Relaxed structures from a DFT study of these cases:
- a Si vacancy with added 3 H near the interface of SiO2 on Si(001) (model 2)
- a Si vacancy near the interface of SiO2 on Si(001) (model 2)

They can include metastable forms and reference structures, such as a clean host or a free molecule. Learned potentials proposed many of the starting structures, and made any amorphous part.

A periodic cell (H9O84Si166, net moment 1 μB), relaxed in r2SCAN:
259
Lattice="12.1738 0 0 0 12.1738 0 0.0833 -0.0539 29.9199" pbc="T T T"
H 12.1 8.187 0.06
Si 9.048 6.962 0.218
Si 7.012 10.758 0.546
Si 4.085 5.254 0.667
O 7.831 7.947 0.667
Si 0.915 0.421 0.817
O 8.577 5.588 0.935
H 3.504 1.239 1.12
Si 10.038 3.021 1.093
O 3.83 6.804 1.057
Si 11.142 7.767 1.098
O 2.023 11.433 1.143
Si 4.89 1.767 1.222
Si 12.175 4.109 1.222
Si 10.89 11.656 1.262
Si 7.293 8.854 1.945
O 2.96 9.11 1.886
Si 6.126 0.063 2.217
Si 8.709 4.6 2.236
Si 1.109 2.346 2.3
Si 4.714 3.767 2.371
Si 3.514 7.659 2.413
Si 9.897 1.162 2.484
Si 12.03 6.079 2.468
Si 10.969 9.668 2.469
Si 2.489 10.575 2.456
Si 6.713 4.281 3.539
Si 5.561 8.01 3.506
Si 7.906 0.673 3.641
Si 9.007 9.202 3.627
Si 4.328 11.508 3.617
Si 2.933 3.016 3.681
Si 1.77 6.689 3.707
Si 10.247 5.47 3.825
Si 0.611 10.238 3.831
Si 11.621 1.826 3.878
Si 6.102 6.137 4.898
Si 3.651 1.175 4.979
Si 7.28 2.487 4.998
Si 9.61 7.361 5.048
Si 4.912 9.724 5.016
Si 8.465 11.007 5.026
Si 2.364 4.85 5.051
Si 0.021 12.121 5.134
Si 10.943 3.668 5.163
Si 1.194 8.445 5.169
Si 4.262 5.491 6.308
Si 1.867 0.58 6.422
Si 5.457 1.837 6.359
Si 9.081 3.05 6.433
Si 7.826 6.717 6.409
Si 11.474 7.901 6.433
Si 3.075 9.11 6.403
Si 6.673 10.371 6.409
Si 10.308 11.557 6.413
Si 0.591 4.286 6.488
Si 4.852 3.671 7.718
Si 3.645 7.285 7.74
Si 6.06 0.017 7.752
Si 9.707 1.212 7.772
Si 1.222 2.416 7.775
Si 8.468 4.889 7.775
Si 12.115 6.104 7.82
Si 7.245 8.544 7.774
Si 10.911 9.739 7.783
Si 2.458 10.937 7.777
Si 7.885 0.6 9.119
Si 11.556 1.802 9.124
Si 3.04 3.053 9.121
Si 6.649 4.268 9.133
Si 1.806 6.729 9.124
Si 5.421 7.931 9.13
Si 9.078 9.136 9.125
Si 0.6 10.341 9.111
Si 4.256 11.581 9.144
Si 10.292 5.48 9.159
Si 3.638 1.226 10.51
Si 7.246 2.407 10.472
Si 10.918 3.625 10.477
Si 2.417 4.89 10.46
Si 6.044 6.12 10.48
Si 9.693 7.337 10.491
Si 1.202 8.548 10.512
Si 4.819 9.752 10.51
Si 8.498 10.961 10.494
Si 12.172 12.145 10.496
Si 9.076 2.985 11.808
Si 0.585 4.279 11.796
Si 4.229 5.499 11.843
Si 7.86 6.756 11.832
Si 11.516 7.966 11.848
Si 6.657 10.379 11.83
Si 1.822 0.57 11.873
Si 5.448 1.828 11.897
Si 3.005 9.164 11.913
Si 10.348 11.528 11.86
Si 1.212 2.45 13.128
Si 8.417 4.849 13.067
Si 12.084 6.102 13.129
Si 9.695 1.162 13.193
Si 4.867 3.7 13.226
Si 3.648 7.312 13.222
Si 7.319 8.62 13.208
Si 10.976 9.76 13.321
Si 6.003 12.134 13.251
Si 2.406 10.955 13.36
Si 11.557 1.865 14.45
Si 10.199 5.46 14.395
Si 3.059 2.933 14.49
Si 1.694 6.813 14.462
Si 5.521 7.947 14.531
Si 7.86 0.505 14.553
Si 6.713 4.307 14.576
Si 9.116 9.209 14.663
Si 0.58 10.404 14.799
Si 4.261 11.476 14.751
H 2.616 3.974 15.445
H 1.9 5.631 15.352
Si 7.353 2.403 15.794
Si 10.761 3.63 15.764
Si 9.443 7.179 15.802
H 3.873 5.502 15.877
Si 6.448 6.266 15.899
Si 12.115 0.222 16.007
Si 3.665 1.232 15.964
Si 1.135 8.434 16.067
Si 4.871 9.577 16.111
Si 8.482 10.999 16.132
O 7.96 6.733 16.467
Si 0.064 5.026 16.726
Si 4.404 6.151 17.109
Si 11.486 7.188 17.056
Si 10.069 0.288 17.23
Si 5.565 1.966 17.172
Si 9.229 2.554 17.184
Si 1.752 1.05 17.31
Si 3.241 8.263 17.313
Si 6.758 9.989 17.525
O 1.274 4.457 17.66
O 5.448 3.393 17.952
H 2.076 0.013 18.318
O 5.977 0.891 18.317
Si 1.644 3.12 18.52
O 8.994 3.316 18.637
Si 4.405 4.398 18.671
O 11.345 7.518 18.663
O 10.42 9.992 18.796
O 3.041 8.539 18.928
Si 6.007 11.612 19.011
O 3.123 3.48 19.074
Si 10.613 11.534 19.282
Si 7.31 8.463 19.364
O 6.341 7.146 19.49
O 8.877 7.999 19.473
Si 10.404 8.533 19.484
O 4.53 11.303 19.611
O 0.617 3.067 19.762
O 12.141 11.755 19.813
O 5.033 4.926 20.063
Si 8.938 3.115 20.245
O 7.024 11.657 20.272
Si 3.003 8.302 20.532
O 9.643 11.858 20.547
O 8.048 1.824 20.6
Si 5.482 6.364 20.64
H 7.014 9.248 20.581
O 2.389 0.003 20.819
O 10.422 2.815 20.792
O 11.094 8.723 20.926
Si 8.205 0.273 21.022
O 8.309 4.394 21.018
O 4.151 7.235 20.982
O 1.517 7.852 20.987
Si 3.7 11.235 20.991
Si 11.988 2.798 21.131
Si 0.807 12.131 21.153
O 3.288 9.703 21.273
O 0.284 1.373 21.718
Si 0.079 7.925 21.731
O 11.694 6.415 21.83
O 6.414 6.002 21.922
O 4.61 11.707 22.232
O 0.094 3.888 22.269
Si 7.385 4.753 22.314
O 0.632 11.018 22.284
H 8.089 0.104 22.471
O 6.571 3.414 22.743
Si 12.005 5.312 22.955
O 0.156 8.658 23.181
O 8.271 5.185 23.603
Si 12.226 10.235 23.555
O 1.163 5.793 23.712
Si 4.616 0.007 23.772
O 4.969 1.575 23.76
O 10.707 10.747 23.788
O 10.832 5.31 24.049
Si 6.119 2.641 24.094
O 3.152 11.913 24.409
Si 9.449 4.776 24.642
O 5.717 11.407 24.65
O 7.353 1.855 24.806
O 9.59 3.163 24.754
O 8.209 10.635 24.779
O 0.96 10.53 24.869
O 3.242 5.208 25.011
O 5.609 6.352 24.953
O 6.321 8.881 24.956
Si 9.729 11.09 25.03
O 5.504 3.74 25.096
O 9.673 0.53 25.247
Si 1.659 5.403 25.186
Si 8.844 1.91 25.447
Si 6.731 10.389 25.361
Si 4.749 5.094 25.501
Si 2.389 10.992 25.489
O 0.975 3.978 25.599
Si 6.044 7.6 25.882
O 3.302 9.712 25.878
O 9.206 5.447 26.097
O 1.287 6.617 26.198
O 10.31 10.17 26.223
O 2.909 2.469 26.57
O 7.376 7.241 26.725
O 0.447 1.559 26.812
Si 1.369 2.917 26.767
O 4.849 7.91 26.925
O 2.156 11.769 26.885
O 8.744 2.229 27.026
O 6.677 10.533 26.993
O 4.731 5.166 27.117
H 3.615 2.66 27.198
Si 8.274 6.023 27.287
Si 3.725 9.001 27.281
O 12.017 8.502 27.496
Si 1.091 7.432 27.588
Si 11.128 9.874 27.573
Si 0.9 0.236 27.669
O 7.301 4.815 27.78
O 12.008 11.21 27.848
O 2.423 8.299 27.93
O 5.423 2.923 28.088
O 1.114 3.702 28.141
Si 5.763 4.515 28.162
O 5.496 0.298 28.263
O 4.41 10.059 28.313
Si 5.826 10.87 28.361
O 9.272 0.155 28.495
Si 8.859 1.722 28.54
O 9.143 6.601 28.531
O 0.911 6.286 28.736
O 10.002 9.792 28.762
Si 5.849 1.676 29.047
O 1.26 0.753 29.166
O 7.443 1.818 29.308
Si 1.293 4.791 29.299
O 9.86 2.655 29.401
O 5.474 5.137 29.616
Si 9.382 11.097 29.584
O 2.866 4.717 29.747

A periodic cell (H9O84Si166, net moment 1 μB), relaxed in r2SCAN:
259
Lattice="12.1738 0 0 0 12.1738 0 0.0833 -0.0539 29.9199" pbc="T T T"
H 12.127 8.178 0.054
Si 9.072 6.945 0.202
Si 7.031 10.744 0.537
Si 4.116 5.244 0.664
O 7.855 7.928 0.659
Si 0.938 0.404 0.818
O 8.61 5.569 0.92
H 3.533 1.227 1.115
Si 10.068 3.004 1.09
O 3.872 6.796 1.055
Si 11.167 7.751 1.087
O 2.048 11.418 1.141
Si 4.918 1.756 1.216
Si 0.031 4.093 1.217
Si 10.912 11.639 1.257
Si 7.32 8.837 1.937
O 2.99 9.095 1.883
Si 6.151 0.049 2.211
Si 8.739 4.586 2.226
Si 1.138 2.33 2.298
Si 4.742 3.754 2.368
Si 3.545 7.645 2.412
Si 9.925 1.145 2.481
Si 12.059 6.064 2.46
Si 10.996 9.65 2.462
Si 2.517 10.559 2.453
Si 6.744 4.266 3.532
Si 5.592 7.994 3.505
Si 7.934 0.654 3.635
Si 9.035 9.182 3.619
Si 4.357 11.49 3.614
Si 2.962 2.998 3.679
Si 1.801 6.67 3.701
Si 10.277 5.452 3.817
Si 0.639 10.216 3.826
Si 11.651 1.806 3.875
Si 6.134 6.119 4.895
Si 3.681 1.156 4.977
Si 7.311 2.47 4.99
Si 2.395 4.832 5.048
Si 9.642 7.342 5.042
Si 4.943 9.707 5.016
Si 8.495 10.986 5.019
Si 0.052 12.099 5.129
Si 10.975 3.649 5.156
Si 1.226 8.424 5.166
Si 4.295 5.469 6.307
Si 1.898 0.554 6.42
Si 5.491 1.819 6.352
Si 9.115 3.027 6.425
Si 7.86 6.695 6.404
Si 11.505 7.876 6.429
Si 3.107 9.086 6.403
Si 6.708 10.351 6.407
Si 10.34 11.531 6.406
Si 0.622 4.262 6.483
Si 6.098 0.001 7.745
Si 4.886 3.649 7.717
Si 3.682 7.261 7.743
Si 9.742 1.188 7.763
Si 1.255 2.391 7.771
Si 8.504 4.865 7.766
Si 12.147 6.078 7.816
Si 7.283 8.521 7.771
Si 10.943 9.714 7.779
Si 2.489 10.911 7.778
Si 7.925 0.578 9.115
Si 11.589 1.772 9.118
Si 3.073 3.025 9.118
Si 6.69 4.243 9.126
Si 1.838 6.699 9.121
Si 5.464 7.907 9.131
Si 9.116 9.109 9.125
Si 0.628 10.31 9.114
Si 4.295 11.561 9.132
Si 10.324 5.451 9.154
Si 3.673 1.197 10.505
Si 7.29 2.385 10.47
Si 10.949 3.593 10.47
Si 2.449 4.859 10.46
Si 6.095 6.092 10.477
Si 9.735 7.306 10.492
Si 1.234 8.513 10.513
Si 4.865 9.738 10.499
Si 8.536 10.937 10.488
Si 12.199 12.117 10.496
Si 9.118 2.959 11.818
Si 0.614 4.23 11.793
Si 4.276 5.465 11.827
Si 7.909 6.728 11.841
Si 6.7 10.361 11.83
Si 1.856 0.531 11.868
Si 5.49 1.798 11.884
Si 11.559 7.915 11.863
Si 3.047 9.14 11.89
Si 10.377 11.497 11.866
Si 1.239 2.401 13.129
Si 8.489 4.83 13.089
Si 12.148 6.045 13.147
Si 9.718 1.129 13.207
Si 4.911 3.665 13.209
Si 3.707 7.292 13.183
Si 7.363 8.601 13.207
Si 11.005 9.717 13.316
Si 6.043 12.116 13.252
Si 2.433 10.912 13.351
Si 10.265 5.435 14.446
Si 1.792 6.764 14.398
Si 11.589 1.801 14.462
Si 3.095 2.908 14.472
Si 5.555 7.944 14.516
Si 7.877 0.504 14.587
Si 6.75 4.288 14.563
Si 9.152 9.185 14.678
Si 4.286 11.457 14.729
Si 0.607 10.335 14.786
H 2.679 3.99 15.393
Si 7.374 2.419 15.835
Si 10.873 3.595 15.772
H 3.794 5.589 15.819
Si 9.471 7.157 15.841
Si 6.464 6.249 15.869
Si 12.137 0.145 16.023
Si 3.675 1.196 15.953
H 1.383 5.172 15.97
Si 1.19 8.333 16.001
Si 4.895 9.573 16.099
Si 8.5 10.982 16.155
O 7.969 6.701 16.462
Si 0.417 4.573 16.964
Si 4.407 6.165 17.059
Si 5.549 1.952 17.176
Si 9.292 2.58 17.187
Si 11.479 7.346 17.153
Si 10.096 0.27 17.266
Si 1.779 0.941 17.321
Si 3.257 8.268 17.29
Si 6.768 9.961 17.543
O 11.948 5.884 17.74
O 5.281 3.321 18.013
O 6.026 0.859 18.275
H 2.111 12.046 18.294
Si 1.449 3.071 18.413
O 11.318 8.267 18.474
O 9.08 3.379 18.63
Si 4.278 4.431 18.621
O 2.864 3.699 18.933
O 3.039 8.571 18.896
Si 6.043 11.608 19.027
Si 7.295 8.392 19.349
O 9.79 10.209 19.279
O 8.847 7.835 19.416
Si 10.461 11.675 19.441
O 6.261 7.128 19.5
Si 10.22 8.691 19.561
O 4.554 11.348 19.626
O 0.459 2.992 19.701
O 12.04 11.638 19.869
O 4.881 4.939 20.036
Si 8.888 3.233 20.236
O 7.087 11.711 20.269
O 7.876 2.011 20.529
Si 2.952 8.339 20.498
Si 5.375 6.353 20.638
H 7.082 9.207 20.567
O 9.661 0.148 20.695
O 2.334 0.007 20.769
O 10.321 2.929 20.915
O 1.444 7.928 20.91
O 8.238 4.525 20.974
O 4.062 7.25 20.98
O 10.978 8.67 20.975
Si 3.667 11.266 20.971
Si 8.115 0.501 21.051
Si 11.909 2.79 21.127
O 3.264 9.731 21.243
Si 0.759 12.107 21.153
O 0.195 1.347 21.683
Si 12.209 7.921 21.71
O 11.727 6.386 21.794
O 6.284 5.981 21.933
O 0.157 3.869 22.236
O 4.555 11.748 22.222
Si 7.335 4.793 22.307
O 0.667 11.026 22.326
H 7.914 0.371 22.496
O 6.595 3.413 22.756
Si 12.023 5.286 22.925
O 0.146 8.646 23.165
O 8.243 5.236 23.58
Si 12.235 10.217 23.566
O 1.156 5.784 23.712
Si 4.598 0.019 23.769
O 4.961 1.585 23.765
O 10.716 10.739 23.789
O 10.818 5.277 23.985
Si 6.118 2.643 24.102
O 3.143 11.914 24.422
Si 9.428 4.787 24.599
O 5.713 11.401 24.615
O 9.541 3.171 24.713
O 7.33 1.843 24.838
O 8.209 10.639 24.764
O 6.321 8.882 24.945
O 0.967 10.489 24.888
O 3.239 5.209 25.013
O 5.605 6.357 24.956
Si 9.729 11.092 25.023
O 5.504 3.75 25.095
O 9.671 0.535 25.226
Si 1.655 5.398 25.185
Si 6.728 10.394 25.341
Si 8.838 1.912 25.438
Si 4.746 5.099 25.503
Si 2.393 10.976 25.496
O 0.974 3.973 25.601
Si 6.053 7.604 25.879
O 3.323 9.707 25.88
O 9.217 5.457 26.062
O 1.285 6.616 26.192
O 10.307 10.178 26.223
O 2.923 2.462 26.542
O 7.393 7.248 26.71
O 0.461 1.552 26.814
Si 1.385 2.908 26.76
O 4.869 7.911 26.936
O 2.162 11.752 26.893
O 8.785 2.233 27.019
O 6.673 10.54 26.973
O 4.731 5.164 27.12
H 3.63 2.64 27.172
Si 8.288 6.023 27.263
Si 3.738 8.998 27.285
O 12.024 8.499 27.49
Si 1.098 7.428 27.584
Si 11.132 9.871 27.567
Si 0.908 0.228 27.672
O 7.31 4.814 27.747
O 12.011 11.207 27.848
O 2.432 8.295 27.925
O 5.439 2.917 28.074
O 1.154 3.69 28.14
Si 5.778 4.51 28.148
O 5.512 0.295 28.261
O 4.42 10.058 28.318
Si 5.837 10.868 28.353
O 9.285 0.147 28.491
Si 8.885 1.718 28.532
O 9.159 6.587 28.513
O 0.927 6.276 28.73
O 10.009 9.781 28.759
Si 5.871 1.675 29.038
O 1.274 0.742 29.168
O 7.465 1.823 29.292
Si 1.319 4.784 29.295
O 9.889 2.64 29.399
O 5.503 5.121 29.611
Si 9.396 11.089 29.58
O 2.89 4.718 29.748

A periodic cell (H9O84Si166, net moment 1 μB), relaxed in r2SCAN:
259
Lattice="12.1738 0 0 0 12.1738 0 0.0833 -0.0539 29.9199" pbc="T T T"
H 12.106 8.196 0.052
Si 9.053 6.975 0.214
Si 7.014 10.768 0.544
Si 4.083 5.265 0.662
O 7.834 7.957 0.667
Si 0.922 0.428 0.808
O 8.585 5.598 0.927
H 3.514 1.251 1.111
Si 10.039 3.028 1.082
O 3.832 6.815 1.052
Si 11.148 7.779 1.092
O 2.029 11.443 1.14
Si 4.899 1.78 1.215
Si 12.174 4.119 1.219
Si 10.894 11.665 1.252
Si 7.297 8.866 1.943
O 2.965 9.122 1.882
Si 6.131 0.076 2.213
Si 8.713 4.611 2.228
Si 1.113 2.356 2.291
Si 4.718 3.779 2.365
Si 3.517 7.67 2.409
Si 9.901 1.171 2.474
Si 12.034 6.09 2.463
Si 10.975 9.68 2.463
Si 2.495 10.586 2.453
Si 6.717 4.297 3.53
Si 5.565 8.022 3.501
Si 7.911 0.686 3.635
Si 9.013 9.215 3.62
Si 4.334 11.521 3.612
Si 2.936 3.028 3.673
Si 1.774 6.701 3.702
Si 10.25 5.482 3.817
Si 0.615 10.25 3.825
Si 11.625 1.837 3.869
Si 6.107 6.15 4.893
Si 3.656 1.188 4.972
Si 7.287 2.503 4.988
Si 2.37 4.862 5.044
Si 9.616 7.374 5.041
Si 4.917 9.737 5.01
Si 8.471 11.02 5.019
Si 0.026 12.134 5.126
Si 10.95 3.681 5.154
Si 1.199 8.457 5.163
Si 5.464 1.855 6.347
Si 4.266 5.504 6.302
Si 1.871 0.593 6.414
Si 9.088 3.065 6.424
Si 7.832 6.732 6.402
Si 11.478 7.914 6.427
Si 3.079 9.124 6.396
Si 6.679 10.386 6.401
Si 10.314 11.571 6.404
Si 0.595 4.299 6.48
Si 6.069 0.037 7.738
Si 4.857 3.686 7.712
Si 3.65 7.299 7.734
Si 9.715 1.228 7.762
Si 1.229 2.43 7.767
Si 8.475 4.904 7.765
Si 12.12 6.118 7.813
Si 7.253 8.559 7.766
Si 10.916 9.755 7.776
Si 2.462 10.95 7.769
Si 7.894 0.617 9.107
Si 11.563 1.815 9.116
Si 3.044 3.068 9.116
Si 6.657 4.284 9.123
Si 1.81 6.745 9.118
Si 5.427 7.95 9.119
Si 9.084 9.153 9.118
Si 0.604 10.354 9.106
Si 4.263 11.606 9.125
Si 10.296 5.497 9.151
Si 12.179 -0.014 10.489
Si 3.641 1.24 10.503
Si 7.255 2.422 10.461
Si 10.925 3.64 10.465
Si 2.421 4.906 10.454
Si 6.052 6.138 10.467
Si 9.704 7.354 10.485
Si 1.206 8.562 10.51
Si 4.829 9.78 10.486
Si 8.506 10.981 10.484
Si 9.087 2.996 11.797
Si 0.59 4.285 11.789
Si 4.239 5.517 11.83
Si 7.866 6.779 11.821
Si 6.659 10.405 11.815
Si 1.826 0.582 11.872
Si 5.455 1.844 11.883
Si 11.526 7.971 11.857
Si 3.017 9.196 11.89
Si 10.358 11.537 11.852
Si 8.434 4.869 13.046
Si 1.217 2.462 13.128
Si 12.116 6.106 13.135
Si 6.002 -0.019 13.244
Si 9.709 1.173 13.182
Si 4.877 3.715 13.209
Si 3.667 7.35 13.186
Si 7.324 8.65 13.192
Si 10.98 9.77 13.321
Si 2.405 10.965 13.36
Si 10.201 5.48 14.391
Si 1.743 6.849 14.406
Si 7.868 0.521 14.535
Si 11.564 1.872 14.455
Si 3.064 2.973 14.483
Si 5.522 7.994 14.511
Si 6.725 4.325 14.554
Si 9.111 9.231 14.66
Si 4.25 11.523 14.75
Si 0.584 10.39 14.802
H 2.636 4.054 15.402
Si 7.368 2.417 15.773
Si 10.783 3.653 15.756
H 1.249 5.263 15.774
H 3.759 5.622 15.818
Si 9.428 7.202 15.798
Si 6.435 6.294 15.856
Si 12.118 0.218 16.008
Si 3.649 1.278 15.98
Si 1.126 8.394 16.055
Si 4.852 9.617 16.102
Si 8.47 11.023 16.128
O 7.94 6.75 16.45
Si 0.164 4.97 16.797
Si 4.379 6.208 17.047
Si 11.464 7.141 17.063
Si 10.072 0.291 17.226
Si 5.574 2.012 17.155
Si 9.242 2.574 17.171
Si 1.739 1.035 17.342
Si 3.226 8.297 17.316
Si 6.724 10.054 17.532
O 5.501 3.473 17.88
O 0.83 4.331 18.138
O 5.963 0.971 18.339
H 2.093 12.123 18.29
O 8.965 3.314 18.628
Si 4.42 4.452 18.579
Si 1.624 3.03 18.691
O 11.305 7.425 18.675
O 10.593 9.955 18.752
O 3.151 3.506 18.898
O 3.041 8.557 18.935
Si 5.971 11.686 19.026
Si 10.645 11.502 19.259
Si 7.296 8.521 19.353
O 6.361 7.177 19.462
O 8.873 8.097 19.452
Si 10.433 8.519 19.473
O 4.486 11.396 19.622
O 12.139 11.828 19.827
O 5.006 4.971 19.994
O 1.022 2.776 20.162
Si 9.05 3.099 20.234
O 6.984 11.727 20.288
Si 3.021 8.32 20.541
O 9.615 11.696 20.503
O 10.602 2.846 20.594
Si 5.503 6.38 20.603
H 6.981 9.284 20.58
O 8.229 1.788 20.663
O 2.348 0.034 20.917
O 11.101 8.654 20.929
Si 8.245 0.218 21.029
O 4.192 7.27 20.984
O 1.546 7.848 21.009
Si 3.676 11.276 21.015
O 8.426 4.353 21.055
Si 0.76 12.091 21.222
Si 12.047 2.683 21.282
O 3.297 9.73 21.265
Si 0.093 7.862 21.732
O 11.753 6.33 21.796
O 0.108 1.22 21.937
O 6.458 5.964 21.852
O 0.614 10.856 22.225
O 4.616 11.725 22.244
Si 7.425 4.727 22.291
O 12.18 3.788 22.43
H 8.137 0.017 22.473
O 6.589 3.393 22.705
Si 11.997 5.28 22.988
O 0.12 8.563 23.206
Si 12.215 10.151 23.545
O 8.257 5.174 23.612
O 1.171 5.762 23.717
Si 4.618 0.019 23.785
O 4.976 1.587 23.779
O 10.709 10.706 23.779
Si 6.145 2.645 24.075
O 10.813 5.383 24.067
O 3.148 11.914 24.406
Si 9.448 4.79 24.647
O 9.624 3.178 24.743
O 5.717 11.419 24.665
O 7.386 1.862 24.777
O 0.97 10.488 24.836
O 8.212 10.651 24.786
O 5.596 6.376 24.932
O 3.255 5.177 25.005
O 6.327 8.893 24.961
Si 9.74 11.088 25.019
O 5.552 3.763 25.071
O 9.704 0.534 25.213
Si 1.674 5.389 25.191
Si 8.877 1.914 25.423
Si 6.736 10.401 25.369
Si 4.768 5.099 25.482
Si 2.384 10.975 25.471
O 0.98 3.975 25.616
Si 6.041 7.609 25.879
O 3.308 9.707 25.869
O 9.2 5.442 26.107
O 1.314 6.617 26.193
O 10.316 10.178 26.222
O 2.905 2.445 26.591
O 7.368 7.234 26.721
O 0.441 1.553 26.812
Si 1.369 2.907 26.779
O 4.851 7.915 26.929
O 2.137 11.75 26.865
O 8.769 2.224 27.004
O 6.684 10.54 27.001
O 4.753 5.173 27.099
H 3.618 2.672 27.199
Si 8.271 6.027 27.294
Si 3.725 9.006 27.279
O 12.017 8.499 27.484
Si 1.096 7.433 27.579
Si 11.128 9.871 27.573
Si 0.898 0.229 27.664
O 7.311 4.813 27.797
O 2.421 8.307 27.929
O 12.006 11.205 27.859
O 5.418 2.931 28.081
O 1.112 3.691 28.153
Si 5.767 4.521 28.158
O 5.491 0.304 28.26
O 4.408 10.067 28.309
Si 5.824 10.878 28.363
O 9.277 0.156 28.485
Si 8.869 1.725 28.523
O 9.144 6.619 28.527
O 0.908 6.285 28.725
O 9.998 9.789 28.76
Si 5.852 1.684 29.037
O 1.272 0.749 29.157
O 7.448 1.826 29.281
Si 1.291 4.795 29.298
O 9.864 2.658 29.39
O 5.468 5.148 29.608
Si 9.383 11.1 29.577
O 2.864 4.727 29.743
